Computed values

According to HSE06 hybrid DFT, ordered Sc0.75Al0.25N (Pm-3m) (-2.25% uniaxial strain along [001], other dimensions held) has a theoretical band gap of 1.33 eV. At the HSE06 hybrid DFT level, Co3Al intermetallic (I4/mmm) shows a density of states within about 0.4 eV of the Fermi level of 0.358 states/eV per atom, a spin polarisation near the Fermi level of -33.07 % and a largest spin moment on one atom of 2.248 μB.